Calculated properties

1. Ir3Cd on amorphous Al2O3: r2SCAN (remark: a learned potential made the glass; this method failed a lab check: effective work function on HfO₂) effective work function 4.356 eV
2. Al₃Co on top of a-HfO₂: r2SCAN (remark: a learned potential made the glass; this method failed a lab check: effective work function on HfO₂) effective work function 3.395 eV
3. crystalline Al₃Re on top of a-HfO₂, interfacial oxygen 4.5 nm⁻²: r2SCAN (remark: a learned potential made the glass; this method failed its lab check) effective work function 3.672 eV
4. largely disordered Mg₃Ni on top of a-ZrO₂, interfacial oxygen 2 nm⁻²: r2SCAN (remark: a learned potential made the glass; this method failed its lab check) effective work function 3.699 eV
5. crystalline Ta₃TiN₄ on top of a-Al₂O₃, interfacial oxygen 2 nm⁻²: r2SCAN (remark: a learned potential made the glass; this method failed its lab check) effective work function 5.762 eV
6. crystalline Mo₃WC₄ on top of a-ZrO₂, interfacial oxygen 2 nm⁻²: r2SCAN (remark: a learned potential made the glass; this method failed its lab check) effective work function 4.748 eV
7. crystalline TaWN₂ on top of a-HfSiO₄, interfacial oxygen 7 nm⁻²: r2SCAN (remark: a learned potential made the glass; this method failed its lab check) effective work function 5.633 eV
8. crystalline OsPd on top of a-HfO₂: r2SCAN (remark: a learned potential made the glass; this method failed its lab check) effective work function 4.676 eV
9. largely disordered Y₃Rh on top of a-HfO₂, interfacial oxygen 2 nm⁻²: r2SCAN (remark: a learned potential made the glass; this method failed its lab check) effective work function 3.331 eV
10. crystalline IrMo on top of a-Al₂O₃, interfacial oxygen 4.5 nm⁻²: r2SCAN (remark: a learned potential made the glass; this method failed its lab check) effective work function 5.359 eV
11. Cd₃Ta on top of a-ZrO₂: r2SCAN (remark: a learned potential made the glass; this method failed a lab check: effective work function on HfO₂) effective work function 3.868 eV
12. crystalline Pt₃Nb on top of a-HfO₂, interfacial oxygen 7 nm⁻²: r2SCAN (remark: a learned potential made the glass; this method failed its lab check) effective work function 5.571 eV
13. largely disordered Sr₃Ta on top of a-HfO₂: r2SCAN (remark: a learned potential made the glass; this method failed its lab check) effective work function 3.364 eV
14. crystalline Mo₃Ta on top of a-Al₂O₃: r2SCAN (remark: a learned potential made the glass; this method failed its lab check) effective work function 4.141 eV
15. crystalline TaTiC₂ on top of a-Al₂O₃, interfacial oxygen 4.5 nm⁻²: r2SCAN (remark: a learned potential made the glass; this method failed its lab check) effective work function 4.283 eV
16. crystalline MoYN₂ on top of a-Al₂O₃, interfacial oxygen 4.5 nm⁻²: r2SCAN (remark: a learned potential made the glass; this method failed its lab check) effective work function 4.236 eV
17. crystalline Zr3AlN4 on amorphous ZrO2: r2SCAN (remark: a learned potential made the glass; this method failed its lab check) effective work function 5.078 eV
18. Rh3Fe on amorphous Al2O3: r2SCAN (remark: a learned potential made the glass; this method failed a lab check: effective work function on HfO₂) effective work function 4.748 eV
19. Rh3Cr on amorphous Al2O3: r2SCAN (remark: a learned potential made the glass; this method failed a lab check: effective work function on HfO₂) effective work function 4.700 eV
20. crystalline Ta₃WN₄ on top of a-HfO₂: r2SCAN (remark: a learned potential made the glass; this method failed its lab check) effective work function 4.441 eV
21. crystalline Hf₃AlN₄ on top of a-ZrO₂, interfacial oxygen 7 nm⁻²: r2SCAN (remark: a learned potential made the glass; this method failed its lab check) effective work function 3.854 eV
22. Ga₃Ba on top of a-SiO₂: r2SCAN (remark: a learned potential made the glass) effective work function 2.800 eV, work function of the parted electrode 2.282 eV, unrelaxed work of separation 1.286 J/m²
23. crystalline YZrN₂ on top of a-HfO₂, interfacial oxygen 2 nm⁻²: r2SCAN (remark: a learned potential made the glass; this method failed its lab check) effective work function 3.680 eV
24. crystalline AlMo on top of a-HfSiO₄, interfacial oxygen 4.5 nm⁻²: r2SCAN (remark: a learned potential made the glass; this method failed its lab check) effective work function 4.123 eV
25. crystalline NbN on amorphous HfO2 with 4.5 O/nm² between them: r2SCAN (remark: a learned potential made the glass; this method failed its lab check) effective work function 4.870 eV
26. crystalline Ti₃Pt on top of a-ZrO₂, interfacial oxygen 4.5 nm⁻²: r2SCAN (remark: a learned potential made the glass; this method failed its lab check) effective work function 3.579 eV
27. largely disordered Pt₃Zr on top of a-ZrO₂, interfacial oxygen 2 nm⁻²: r2SCAN (remark: a learned potential made the glass; this method failed its lab check) effective work function 4.360 eV
28. largely disordered TlW on amorphous ZrO2 with 4.5 O/nm² between them: r2SCAN (remark: a learned potential made the glass; this method failed its lab check) effective work function 4.349 eV
29. V3Al on amorphous ZrO2: r2SCAN (remark: a learned potential made the glass; this method failed a lab check: effective work function on HfO₂) effective work function 3.849 eV
30. PtSn on top of a-SiO₂: r2SCAN (remark: a learned potential made the glass) effective work function 4.470 eV, work function of the parted electrode 4.380 eV, unrelaxed work of separation 0.101 J/m²
31. crystalline Ru₃Pb on top of a-ZrO₂: r2SCAN (remark: a learned potential made the glass; this method failed its lab check) effective work function 4.340 eV
32. crystalline Ta3Os on amorphous Al2O3 with 7 O/nm² between them: r2SCAN (remark: a learned potential made the glass; this method failed its lab check) effective work function 4.527 eV